Computed values

sodium silver chloride (NaAg$_{3}$Cl$_{6}$) [Cmmm, orthorhombic] / r²SCAN+rVV10 / Re(ε) at 633 nm: 3.0 / imaginary part of the dielectric constant at a wavelength of 633 nm: 1.6
rubidium potassium zirconium bromide (RbKZrBr$_{6}$) [P$\bar{3}$1c, trigonal] / r²SCAN+rVV10 / avg. Bader charge (Rb): 0.86 e / avg. Bader charge (K): 0.86 e / avg. Bader charge (Zr): 2.30 e / avg. Bader charge (Br): -0.67 e
Zr4AlC2Bi [P-6m2] / r²SCAN / imaginary dielectric function ε$_{2}$ (interband only) at 0.5 eV: 64 / imaginary dielectric function ε$_{2}$ (interband only) at 0.75 eV: 44 / imaginary dielectric function ε$_{2}$ (interband only) at 1 eV: 30 / imaginary dielectric function ε$_{2}$ (interband only) at 1.25 eV: 25 / imaginary dielectric function ε$_{2}$ (interband only) at 1.5 eV: 20 / imaginary dielectric function ε$_{2}$ (interband only) at 2 eV: 16
Sr-Zn-In compound Sr$_{5}$Zn$_{4}$In [P4/mmm, tetragonal] / r²SCAN / Re(ε) at 633 nm: -7.7 / imaginary part of the dielectric constant at a wavelength of 633 nm: 13